First-principles data

Calculations on benzotriazole adsorbed on bare TiN(100) (molecular adsorption, coverage 0.86 nm⁻²) with r2SCAN+rVV10 (remark: the program warned about an electronic state) yield a deformation energy of the surface of 0.47 eV, an adsorbate strain energy (distortion/interaction analysis) of 0.10 eV, an interaction energy of the deformed adsorbate and surface of -2.19 eV and a non-local van der Waals contribution to the adsorption energy of -0.39 eV.
Calculations on an ordered monolayer of the thiol C6H6S (R-SH → RS* + ½ H2, R = phenyl) on pristine (0001) facet of Ru (1-molecule cell, 3.17 molecules/nm²) with optB88-vdW on rev-vdW-DF2 geometries (remark: this kind of calculation missed its lab check; such changes were mostly too negative; noisy by about 0.05 eV) yield a work function difference (coated minus uncoated) of -1.68 eV.